Calculated properties

Li4BaSb2 (No. 166); DFT-PBEsol; theoretical minimum vertical band gap 1.104 eV